Simulation summary

AgCrHfS4 (space group Cm)
functional: r²SCAN
effective mass of electrons along the crystallographic b axis: 0.28 mₑ
mn* at 8° to the bc-plane normal: 3.6 mₑ
electron effective mass in a direction tilted 8 degrees from the c axis: 4.2 mₑ

tetragonal TlAlTe2 (space group No. 140)
functional: r2SCAN+rVV10
me* (∥ ab): 0.40 mₑ
electron mass parallel to the c-axis: 0.42 mₑ

monoclinic SrMgBr4 (space group No. 10)
functional: r2SCAN+rVV10
effective mass of electrons along the crystallographic b axis: 0.33 mₑ
electron effective mass in a direction tilted 3 degrees from the c axis: 0.37 mₑ
mn* at 3° to the bc-plane normal: 0.52 mₑ

tetragonal PaUO4 (space group No. 141)
functional: r2SCAN+U
me* (∥ ab): 2.3 mₑ
electron mass parallel to the c-axis: 4.4 mₑ

triclinic KMn2O4 (space group No. 2)
functional: r2SCAN+U
mn* at 14° to the bc-plane normal: 0.99 mₑ
effective electron mass along a direction 14° from [010]: 1.5 mₑ

triclinic MnFe3Nb8O24 (space group No. 1)
functional: r2SCAN+U
effective electron mass along a direction 4° from [010]: 3.6 mₑ
mn* at 30° to the bc-plane normal: 8.2 mₑ
me* at 11° from [101]: 17 mₑ

trigonal Mn2AtCl3 (space group No. 164)
functional: r2SCAN+U+rVV10
me* (∥ ab): 1.2 mₑ

monoclinic InVO2(SeO3)2 (space group No. 6)
functional: r²SCAN
effective mass of electrons along the crystallographic b axis: 1.2 mₑ

triclinic Rb2NpCl8 (space group No. 2)
functional: r2SCAN+rVV10
me* at 3° from [10−1]: 7.2 mₑ
effective mass of electrons (5° from the normal to the a–c plane): 18 mₑ

KYTeS (space group R3m)
functional: r2SCAN+rVV10
me* (∥ ab): 0.49 mₑ
electron mass parallel to the c-axis: 0.78 mₑ

Ba2VO(PO4)2 (space group C2/c)
functional: r2SCAN+U
effective mass of electrons at an angle of 5° to the crystallographic a axis: 33 mₑ
effective mass of electrons along the crystallographic b axis: 34 mₑ

monoclinic SrMn(SeO3)2 (space group No. 14)
functional: r2SCAN+U
mn* at 8° to the bc-plane normal: 4.4 mₑ
electron effective mass in a direction tilted 8 degrees from the c axis: 6.5 mₑ
effective mass of electrons along the crystallographic b axis: 11 mₑ

ThCN (space group C2/m)
functional: r²SCAN
effective mass of electrons along the crystallographic a axis: 0.72 mₑ
effective mass of electrons along the crystallographic b axis: 4.7 mₑ
conduction-band effective mass normal to the (001) plane: 11 mₑ

orthorhombic NiCoFeO4 (space group No. 74)
functional: r2SCAN+U
effective mass of electrons along the crystallographic a axis: 2.9 mₑ
electron mass parallel to the c-axis: 8.4 mₑ
effective mass of electrons along the crystallographic b axis: 28 mₑ

orthorhombic rhodium tetrafluoride (RhF4) (space group No. 65)
functional: r2SCAN+rVV10
effective mass of electrons along the crystallographic b axis: 23 mₑ
electron mass parallel to the c-axis: 27 mₑ

RbLa2CuS4 (space group Cmcm)
functional: r2SCAN+rVV10
effective mass of electrons along the crystallographic a axis: 0.43 mₑ
effective mass of electrons along the crystallographic b axis: 0.96 mₑ
electron mass parallel to the c-axis: 2.4 mₑ

RbCuVTe3 (space group P21/m)
functional: r2SCAN+rVV10
effective mass of electrons along the crystallographic b axis: 1.0 mₑ
effective mass of electrons at an angle of 4° to the crystallographic a axis: 2.2 mₑ
effective electron mass at 4° to the ab-plane normal: 12 mₑ

monoclinic Tl2(SeH)I (space group No. 11)
functional: r2SCAN+rVV10
effective mass of electrons at an angle of 6° to the crystallographic a axis: 0.42 mₑ
effective mass of electrons in the plane perpendicular to that direction: 0.25 mₑ

monoclinic lanthanum chloromolybdate (LaMoO4Cl) (space group No. 12)
functional: r²SCAN
effective mass of electrons at an angle of 10° to the crystallographic a axis: 1.5 mₑ
effective mass of electrons along the crystallographic b axis: 1.7 mₑ
effective electron mass at 10° to the ab-plane normal: 2.0 mₑ

trigonal IrAsCl2 (space group No. 156)
functional: r2SCAN+rVV10
me* (∥ ab): 0.64 mₑ
electron mass parallel to the c-axis: 0.78 mₑ

Sc2S2BrCl (space group Pmm2)
functional: r2SCAN+rVV10
effective mass of electrons along the crystallographic b axis: 1.5 mₑ
effective mass of electrons along the crystallographic a axis: 1.8 mₑ
electron mass parallel to the c-axis: 2.6 mₑ

triclinic RbMnSn2Cl8 (space group No. 2)
functional: r2SCAN+U+rVV10
me* at 8° from [1−11]: 0.88 mₑ
me* at 26° from [110]: 1.8 mₑ

monoclinic RbCuPuCl5 (space group No. 15)
functional: r2SCAN+rVV10
electron effective mass in a direction tilted 9 degrees from the c axis: 11 mₑ
effective mass of electrons along the crystallographic b axis: 14 mₑ
mn* at 9° to the bc-plane normal: 25 mₑ

orthorhombic Ca2MnN3 (space group No. 64)
functional: r²SCAN
effective mass of electrons along the crystallographic b axis: 1.3 mₑ
electron mass parallel to the c-axis: 1.4 mₑ
effective mass of electrons along the crystallographic a axis: 3.0 mₑ

monoclinic magnesium dititanate (MgTi2O5) (space group No. 4)
functional: r²SCAN
effective electron mass at 20° to the ab-plane normal: 1.1 mₑ
effective mass of electrons along the crystallographic b axis: 7.3 mₑ
effective mass of electrons at an angle of 20° to the crystallographic a axis: 28 mₑ

tetragonal MgGaAlS4 (space group No. 82)
functional: r²SCAN
me* (∥ ab): 0.32 mₑ
electron mass parallel to the c-axis: 0.46 mₑ

alpha-Bi2O3 (space group P21/c)
functional: r²SCAN
effective electron mass at 3° to the ab-plane normal: 0.54 mₑ
effective mass of electrons at an angle of 3° to the crystallographic a axis: 0.80 mₑ
effective mass of electrons along the crystallographic b axis: 1.4 mₑ

Al2Te5 (space group C2/m)
functional: r2SCAN+rVV10
effective mass of electrons along the crystallographic b axis: 0.29 mₑ
mn* at 12° to the bc-plane normal: 0.36 mₑ
electron effective mass in a direction tilted 12 degrees from the c axis: 2.0 mₑ

hexagonal Zr2N2Se (space group No. 194)
functional: r²SCAN
me* (∥ ab): 0.35 mₑ
electron mass parallel to the c-axis: 0.78 mₑ

monoclinic V2IBr3 (space group No. 12)
functional: r2SCAN+U+rVV10
effective mass of electrons along the crystallographic b axis: 1.4 mₑ
electron effective mass in a direction tilted 2 degrees from the c axis: 2.2 mₑ
mn* at 2° to the bc-plane normal: 16 mₑ

monoclinic Na2PbNpS4 (space group No. 10)
functional: r²SCAN
effective mass of electrons along the crystallographic b axis: 4.0 mₑ

monoclinic silver arsenate (Ag3AsO4) (space group No. 15)
functional: r²SCAN
effective electron mass at 10° to the ab-plane normal: 0.31 mₑ
effective mass of electrons along the crystallographic b axis: 0.57 mₑ
effective mass of electrons at an angle of 10° to the crystallographic a axis: 0.98 mₑ